Computed values

PBEsol gives Mn substituting for Ru (site 2 of 2) in 6H-BaRuO3 [P63/mmc] (1 in 6) a largest local magnetic moment (spin contribution) of 2.236 μB. LDA predicts that a neutral Pb-on-S antisite (site 1 of 3) in Pb8S7Se [Cmmm] (32-atom cell, from the pure elements) (remark: doubtful: it includes the strain energy of another functional's geometry) has a formation energy of 3.01 eV.